Calculated properties

Q: What does DFT-PBEsol give for Cd3IrAu2 [P4/mmm] (on the lattice of Mg3IrAu2)?
A: The calculated band-gap energy is 0.00 eV.

Q: What does DFT (LDA) give for Li12Bi3Sb [No. 221]?
A: The calculated band-gap energy is 0.39 eV.

Task: estimate the DFT-r2SCAN result for MgCdZn2Te4 [P-4m2].
Answer: calculated band-gap energy 1.71 eV

Q: What does LMBJ give for MgGaScSe2Te2 [No. 5]?
A: The calculated band-gap energy is 1.39 eV.

Q: What does DFT-r2SCAN give for Ti2N2S [P-3m1]?
A: The calculated band-gap energy is 0.00 eV.

Q: What does DFT-HSE06 give for Li2Ba2ZrS5 [C2/m]?
A: The calculated band-gap energy is 1.91 eV.

Q: What does DFT-HSE06 give for UNBr [No. 129] (remark: doubtful)?
A: The calculated band-gap energy is 0.63 eV.

Task: estimate the DD-RSH-CAM result for Pb2SiS4 [No. 40].
Answer: calculated band-gap energy 2.76 eV